Calculated properties

compound	system	functional	remark	electron optical mass [m0]	Drude plasma frequency [eV]
R3m InGaZnO4 with Nb substituted for 4% of the Ga atoms (4.9×10²⁰ cm⁻³)	non-SOC calculation, crystal with distinct Ga and Zn layers, ordered array of charge-neutral dopants, local symmetry Cs, undoped lattice constants from r2SCAN	LAK on r2SCAN geometries	the same calculation in HSE06 missed its lab check	0.426	1.78